Simulation summary

r2SCAN+rVV10 gives triclinic C6H6ClCuNO3 (No. 2) an electron effective mass of 43.00 m0.

r2SCAN+rVV10 gives rhombohedral AcPuSe2 (actinium plutonium selenide) (No. 166) a cell volume per atom of 28.4 Å³/atom.

r²SCAN gives MgAg2Ga3 (Cmmm) an electronic density of states at the Fermi level N(EF) of 0.34 per eV per atom.

r2SCAN+rVV10 gives rhombohedral ordered K0.5Li0.5PbBr3 (No. 146) an EFG tensor eigenvalue Vzz for K of 0.72 ×10²¹ V/m², a K quadrupolar asymmetry parameter ηQ of 0.00, an absolute value of the nuclear quadrupole coupling constant of potassium of 1.05 MHz, a highest K NQR frequency of 0.524 MHz and an EFG tensor eigenvalue Vzz for Li of 0.00 ×10²¹ V/m².

r2SCAN+rVV10 gives rhombohedral K2Na2HgSb2 (potassium sodium mercury antimonide) (No. 166) a per-atom electron population of the occupied K(3p) states of 6.0, a centroid of the occupied K 3p PDOS (E_VBM = 0) of -14.49 eV, a per-atom electron population of the occupied Hg(5d) states of 9.9, a centroid of the occupied Hg 5d PDOS (E_VBM = 0) of -7.05 eV, a per-atom electron population of the occupied Sb(5s) states of 1.8 and a centroid of the occupied Sb 5s PDOS (E_VBM = 0) of -8.19 eV.

r²SCAN predicts that trigonal Fe3Co4Ge2 (iron cobalt germanide) (No. 164) has a cell volume per atom of 11.6 Å³/atom.

r²SCAN gives tetragonal Fe2NiAl4 intermetallic (No. 139) an average iron spin moment with its induced spin polarisation included of 1.72 μ_B.

r²SCAN gives monoclinic RhSF (No. 14) a mh* (∥ b) of 1.6 m0, a hole mass parallel to the c-axis of 2.2 m0 and an effective mass of holes normal to the (100) plane of 15 m0.

r²SCAN gives monoclinic BaSr(CN2)Br2 (No. 8) an E_above_hull of 16 meV/atom, a cohesive energy of 5.02 eV/atom and a volumetric mass density of 4.04 g/cm^3.

r²SCAN gives orthorhombic TiV5W6 intermetallic (No. 71) a cell volume per atom of 14.6 Å³/atom.

r²SCAN predicts that monoclinic SrAgF4 (strontium silver fluoride) (No. 12) has a cell volume per atom of 15.5 Å³/atom.

r²SCAN gives orthorhombic Y4PtSe3 (yttrium platinum selenide) (No. 65) an imaginary part of the dielectric constant due to interband transitions at 3 eV of 4.1 and an imaginary part of the dielectric constant due to interband transitions at 5 eV of 7.5.

r²SCAN gives Sn-119 Mossbauer data on orthorhombic AuSn intermetallic (No. 70) a Sn isomer shift δ (vs. CaSnO3 or SnO2) of 2.44 mm/s, a QS(Sn) of -0.42 mm/s, an EFG tensor eigenvalue Vzz for Sn of 4.91 ×10²¹ V/m² and a Sn quadrupolar asymmetry parameter ηQ of 0.51.

r2SCAN+rVV10 gives rhombohedral Rb3LiNp3S8 (rubidium lithium neptunium sulfide) (No. 166) a Np–S nearest-neighbor distance of 2.68 Å, a Li–S nearest-neighbor distance of 2.79 Å and a Rb–S nearest-neighbor distance of 3.27 Å.

r2SCAN+U gives orthorhombic FrZnNiF6 (francium zinc nickel fluoride) (No. 74) a ΔEf of -2.45 eV/atom.

r²SCAN predicts that Ir-193 Mossbauer data on hexagonal Zr3IrAu2Al3 intermetallic (No. 189) has an iridium isomer shift referenced to metallic iridium of 1.37 mm/s.